{"formula": "β-Ga2O3", "sg": "C2/m", "case": "Ge on Ga's site next to Mg on Ga's site, charge +1, spin 1/2, on the Ga site with 4 O at a mean 1.84 Å and the Ga site with 6 O at a mean 2.00 Å, about C1 symmetry, nucleus: Ga with 4 O at 1.82 to 1.91 Å, 3.27 Å from the atom with the most spin", "xc": "r²SCAN on HSE06 geometries", "remark": "the isotropic part lacks core polarization; in a test radical the isotropic part was over 25% off the all-electron value", "⁶⁹Ga isotropic hyperfine coupling [MHz]": -44.5, "anisotropic part (A∥ − a_iso)/2 of the ⁶⁹Ga hyperfine interaction [MHz]": 0.90}
{"formula": "wurtzite GaN", "sg": "P63mc", "case": "Mn on Ga's site next to Sc on Ga's site, charge +1, spin 3/2, about Cs symmetry, nucleus: Ga with 4 N at 1.92 to 1.97 Å, 3.24 Å from the atom with the most spin, mean of 2 alike", "xc": "PBEsol on HSE06 geometries", "remark": "the isotropic part lacks core polarization", "⁶⁹Ga isotropic hyperfine coupling [MHz]": 22.2, "anisotropic part (A∥ − a_iso)/2 of the ⁶⁹Ga hyperfine interaction [MHz]": 2.08}
{"formula": "zinc-blende GaAs", "case": "Se_As-Vac_Ga associate, charge 0, spin 1, about Cs symmetry, nucleus: Ga with 4 As at 2.44 to 2.47 Å, 2.44 Å from the atom with the most spin, mean of 2 alike", "xc": "r²SCAN on HSE06 geometries", "remark": "the ground state is unsure; the isotropic part lacks core polarization; in a test radical the isotropic part was over 25% off the all-electron value", "⁶⁹Ga isotropic hyperfine coupling [MHz]": -20.4, "anisotropic part (A∥ − a_iso)/2 of the ⁶⁹Ga hyperfine interaction [MHz]": 1.91}